DFT results

Within MS-PBEl, a neutral O vacancy defect (Vac_O) (site 1 of 2) in Cr1 H1 O2 (#9) (32-atom host supercell, chemical potentials taken from the elemental phases) (remark: doubtful: it includes the strain energy of another functional's geometry) is found to have a ΔEf of 3.9 eV. Ag1 As1 Fe1 O4 (#82) was studied in optB86b-vdW, where its net magnetization equals 0.6 μB per atom. A Cu substitutional on Si (Cu_Si) (site 1 of 2) in O2 Si1 (#72) (1 out of 12) was studied in DFT-r2SCAN, where its total spin magnetic moment of the cell equals 3 μ_B and its largest local magnetic moment (spin contribution) equals 1.141 μ_B. Within DFT-HSE06, the Au1 Sb1 Sr2 (110) surface (#225) (13.7-Å-thick slab) is found to have an E_vac − E_CBM of 2.8 eV. Within DFT (LDA), a neutral In vacancy defect (Vac_In) (site 3 of 3) in Co1 In6 (#123) (28-atom cell, In-rich growth conditions) (remark: doubtful: it includes the strain energy of another functional's geometry) is found to have a ΔEf of 0.5 eV. Within DFT-HSE06, a B substitutional on N (B_N) in hexagonal Co3N (1 out of 6) is found to have an electronic DOS in a window of about ±0.4 eV centered on the Fermi energy of 0.188 states/eV per atom, a spin polarisation of the electronic states near the Fermi level of 18.74 %, a total spin magnetic moment of the cell of 31.92 μ_B and a largest local magnetic moment (spin contribution) of 1.876 μ_B. Within DFT-PBEsol, Bi3 Co2 Mn1 S6 (#12) is found to have an average distance from Mn to its 6 nearest neighbors of 2.293 Å and an average distance from Co to its 6 nearest neighbors of 2.244 Å. Within HSE12s, the Sb1 Sc6 Se5 (010) surface (#12) (17.4-Å-thick slab) (remark: doubtful: it includes the strain energy of another functional's geometry) is found to have a surface energy σ of 0.8 J m-2. A neutral Pd-on-As antisite (site 2 of 3) in Ca2MnPd3As4 (P-4m2) (30-atom cell, from the pure elements) was studied in DFT-PBEsol, where its ΔEf equals 0.5 eV. Within DFT-PBEsol, a neutral In-on-Sn antisite (In_Sn) in In2 Sn1 Te1 (#122) (simulation box of 32 atoms) (remark: doubtful) is found to have a total spin magnetic moment of the cell of 0.485 μ_B and a largest local magnetic moment (spin contribution) of 0.051 μ_B. Within GW (G0W0 from r²SCAN), a neutral O vacancy defect (Vac_O) (site 5 of 6) in ordered Al2Ge0.5Si0.5O5 (#38) (simulation box of 48 atoms) is found to have a computed largest spacing between adjacent energy levels near the Fermi level of 6.651 eV and a computed highest occupied to lowest unoccupied eigenvalue gap of 6.651 eV. Within BLYP, Ge2 V1 (#180) is found to have an electronic DOS in a window of about ±0.4 eV centered on the Fermi energy of 0.536 states/eV per atom. Within PET-OMAD-S (machine-learned potential), a Pt substitutional on Pd (Pt_Pd) in Ag2 Pd1 Y3 (#164) (1 out of 6) is found to have a substitution energy of -0.8 eV. As1 Bi1 Br4 Sb2 Sr8 (#6) was studied in DFT-HSE06, where its crystallographic density Dx equals 4.380 g/cm³, its average nearest-neighbour interatomic distance equals 3.222 Å, its cell parameter a equals 9.267 Å, its unit-cell edge length b equals 4.745 Å, its c lattice constant equals 13.36 Å and its β angle of the conventional unit cell equals 92.19 °. Within r²SCAN+D3(BJ)+SOC, the As1 Ga4 N1 P2 (11-20) surface (#156) (5.6-Å-thick slab) is found to have an E_vac − E_CBM of 4.3 eV. Within DFT-PBEsol, the Cl3 Rb1 (100) surface (#2) (5.5-Å-thick slab) is found to have a surface energy σ of 0.1 J m-2. Within BEEF-vdW, B1 Cu1 S1 Se1 (#9) (remark: doubtful: it includes the strain energy of another functional's geometry) is found to have a formation energy from the elements of -0.2 eV atom⁻¹. Within DFT-HSE06, K5Na3O4 (Imm2) is found to have a cell volume per atom of 22 Å3/atom. Within DFT-PBEsol, the Hf3 In3 Zr1 (0001) surface (#176) (10.0-Å-thick slab) is found to have an E_vac − EF of 4.2 eV. Within HISS, the Ag4 Mg1 Pd5 (101) surface (#123) (12.3-Å-thick slab) (remark: doubtful: it includes the strain energy of another functional's geometry) is found to have a surface energy σ of 1.3 J m-2. Ir12 Mo1 Ta11 (#8) was studied in vdW-DF-cx, where its electronic DOS in a window of about ±0.4 eV centered on the Fermi energy equals 0.745 states/eV per atom. the Be1 Na1 P1 (100) surface (#129) (9.4-Å-thick slab) was studied in DFT-PBEsol, where its computed band-gap energy equals 1.2 eV. As2 Bi1 Ni2 Sb1 (#4) was studied in DFT-PBEsol, where its cell volume per atom equals 18 Å3/atom. Within DFT-HSE06, the Al1 Nb1 Ti1 W1 (110) surface (#99) (11.5-Å-thick slab) (remark: doubtful: it includes the strain energy of another functional's geometry) is found to have a surface energy σ of 2.5 J m-2.